When Sc3HfZr2Ni6 (No. 12) (+2% biaxial strain in the (001) plane) is calculated with PET-MAD-S 1.6 (machine-learned potential) (remark: without LO-TO splitting), the highest zone-center phonon frequency is 228 cm-1. When Sn4SiGe5 (R3m) is calculated with HSE06, the volume is 27.2 Å³/atom. We ran mBEEF on L12 TiAl3 (+0.5% biaxial strain in the (001) plane) and found that its calculated band gap is 0.00 eV. When unstrained TiAl3 (phase not stated) is measured, the band gap is 0 eV (metallic, no gap). We ran HSE06 on AgTaCl6 (No. 148) (+1.5% biaxial strain in the (0001) plane, other dimensions held) and found that its calculated band gap is 3.41 eV. We ran PBEsol on CsK2LaI6 (No. 146) (remark: doubtful) and found that its hole mass (harmonic mean over directions) is 4.700 m_e. We ran HSE03 on CaNi2InZn2 (P-3m1) and found that its elastic constant C33 is 67.65 GPa, its elastic constant C44 is 31.15 GPa, its Poisson's ratio (Hill average) is 0.304, its longitudinal speed of sound in a polycrystal is 4.069 km/s, its transverse speed of sound in a polycrystal is 2.159 km/s and its elastic Debye temperature is 274.9 K. We ran r2SCAN on Cs2KZrOH5 (No. 107) and found that its lattice constant a is 6.581 Å, its lattice constant c is 9.558 Å, its density is 3.347 g/cm³, its mean distance to the nearest neighbour is 2.316 Å, its shortest distance from Cs to its first shell of neighbours is 3.238 Å and its longest distance from Cs to its first shell of neighbours is 3.469 Å. We ran PBEsol on SrAg5Zn (No. 119) and found that its formation energy is -0.15 eV/atom.